Simulation summary

Task: estimate the PBE result for ferroelectric NaNO2 (+2.25% shear deformation between [010] and [100]).
Answer: E_strained − E_unstrained 0.281 meV/atom and shear stress component 0.222 GPa

Task: estimate the PET-OMat-S (machine-learned potential) result for KO3Br (space group No. 160) (+1.2% equibiaxial strain in (0001)) (remark: doubtful: it relaxed to a cell whose proportions differ from the given one's by over 8%).
Answer: E_strained − E_unstrained 0.620 meV/atom and average in-plane normal stress (+ tensile, − compressive) 0.441 GPa

Q: What does AM05 give for zinc-blende ZnSe (under biaxial strain of +2% in the (001) plane, other dimensions fixed)?
A: The E_strained − E_unstrained is 7.033 meV/atom and the average in-plane normal stress (+ tensile, − compressive) is 2.358 GPa.

Q: What does PET-MAD-S 1.6 (machine-learned potential) give for A15 Nb3Sb (-1.2% uniaxial deformation along [001])?
A: The E_strained − E_unstrained is 2.064 meV/atom and the uniaxial stress (tension positive) is -3.067 GPa.

Task: estimate the GFN1-xTB (tight binding) result for Cu (space group Fm-3m) (+1.5% biaxial strain in the (001) plane).
Answer: E_strained − E_unstrained 0.743 meV/atom and average in-plane normal stress (+ tensile, − compressive) 0.544 GPa

Q: What does PBEsol give for rhombohedral perovskite AlLaO3 (under biaxial strain of +1% in the (0001) plane, other dimensions fixed)?
A: The E_strained − E_unstrained is 3.136 meV/atom and the average in-plane normal stress (+ tensile, − compressive) is 4.670 GPa.

Q: What does RPBE give for cubic Mg2Si (+3% axial strain along [111] at fixed cross-section)?
A: The E_strained − E_unstrained is 6.318 meV/atom and the uniaxial stress (tension positive) is 2.960 GPa.

Task: estimate the GFN1-xTB (tight binding) result for rock-salt TiN (space group Fm-3m) (+2.4% uniaxial strain along [111], other dimensions held).
Answer: E_strained − E_unstrained 6.722 meV/atom and uniaxial stress (tension positive) 8.356 GPa

Task: estimate the GFN1-xTB (tight binding) result for zinc-blende AlAs (space group F-43m) (-1% biaxial strain in the (111) plane).
Answer: E_strained − E_unstrained 1.863 meV/atom and average in-plane normal stress (+ tensile, − compressive) -1.368 GPa

Q: What does PET-OMAD-S (machine-learned potential) give for bct In (+0.5% equibiaxial strain in (110)) (remark: doubtful)?
A: The E_strained − E_unstrained is 0.017 meV/atom and the average in-plane normal stress (+ tensile, − compressive) is 0.024 GPa.

Task: estimate the LDA result for MgZn2O3 (space group I-4m2) (+2% biaxial strain in the (100) plane, other dimensions held).
Answer: E_strained − E_unstrained 9.258 meV/atom and average in-plane normal stress (+ tensile, − compressive) 6.133 GPa

Q: What does rev-vdW-DF2 give for BN (space group No. 42) (-0.5% equibiaxial strain in (010))?
A: The E_strained − E_unstrained is 1.575 meV/atom and the average in-plane normal stress (+ tensile, − compressive) is -5.479 GPa.

Q: What does GFN1-xTB (tight binding) give for ordered In0.5Al0.5P0.5As0.5 (space group No. 156) (+0.75% equibiaxial strain in (0001))?
A: The E_strained − E_unstrained is 0.959 meV/atom and the average in-plane normal stress (+ tensile, − compressive) is 0.944 GPa.

Q: What does Stillinger-Weber (force field) give for wurtzite ZnS (space group No. 186) (+2.4% axial strain along [0001] at fixed cross-section)?
A: The E_strained − E_unstrained is 3.423 meV/atom and the uniaxial stress (tension positive) is 2.323 GPa.

Task: estimate the LDA result for InAlN2 (space group R-3m) (+2.25% shear strain between [1-100] and [0001]).
Answer: E_strained − E_unstrained 2.100 meV/atom and shear stress component 2.917 GPa

Q: What does rigid-ion Morse (force field) give for cuprite Cu2O (+0.5% uniaxial deformation along [001])?
A: The E_strained − E_unstrained is -0.012 meV/atom and the uniaxial stress (tension positive) is -0.062 GPa.

Task: estimate the PET-OMAD-S (machine-learned potential) result for B2 MgAg (space group Pm-3m) (+2.4% biaxial strain in the (110) plane, other dimensions held).
Answer: E_strained − E_unstrained 9.433 meV/atom and average in-plane normal stress (+ tensile, − compressive) 3.340 GPa

Task: estimate the PW91 result for Au2S (space group Pn-3m) (+2% biaxial strain in the (001) plane).
Answer: E_strained − E_unstrained 1.451 meV/atom and average in-plane normal stress (+ tensile, − compressive) 0.503 GPa

Task: estimate the PBE+D3 result for ZnO (space group No. 216) (+1.5% equibiaxial strain in (111)).
Answer: E_strained − E_unstrained 3.870 meV/atom and average in-plane normal stress (+ tensile, − compressive) 3.345 GPa

Q: What does PET-OMat-S (machine-learned potential) give for rock-salt SrTe (space group Fm-3m) (+2.4% biaxial strain in the (111) plane)?
A: The E_strained − E_unstrained is 7.236 meV/atom and the average in-plane normal stress (+ tensile, − compressive) is 1.241 GPa.

Q: What does PW91 give for ordered In0.5Ga0.5N (space group No. 115) (+2.4% uniaxial deformation along [001])?
A: The E_strained − E_unstrained is 2.980 meV/atom and the uniaxial stress (tension positive) is 3.073 GPa.

Q: What does PET-OMat-S (machine-learned potential) give for AlBP2 (space group No. 156) (+3% axial strain along [1-100] at fixed cross-section)?
A: The E_strained − E_unstrained is 8.096 meV/atom and the uniaxial stress (tension positive) is 5.230 GPa.

Task: estimate the Vashishta (force field) result for zinc-blende InP (under biaxial strain of +2% in the (111) plane, other dimensions fixed).
Answer: E_strained − E_unstrained 10.04 meV/atom and average in-plane normal stress (+ tensile, − compressive) 3.021 GPa

Q: What does PET-OMAD-S (machine-learned potential) give for TiSi2C3 (space group I-4m2) (-0.5% biaxial strain in the (001) plane)?
A: The E_strained − E_unstrained is 0.575 meV/atom and the average in-plane normal stress (+ tensile, − compressive) is -1.653 GPa.